compound, case, method, remark, C_Q (e²qQ/h) of ¹⁷O [MHz]
low-density amorphous InGaZnO4 (5.24 g/cm³), "O atom (bonded to 2 Ga and 1 Zn; 2.96 Å from the defect) at an O vacancy (charge 0; the missing O was bonded to 2 Ga and 2 Zn; nearest metals Ga at 1.5 Å, Ga at 1.6 Å, Zn at 2.5 Å, Zn at 3.3 Å and Zn at 3.6 Å)", LAK on r2SCAN geometries, such values missed their lab check; a learned potential made the glass, 4.88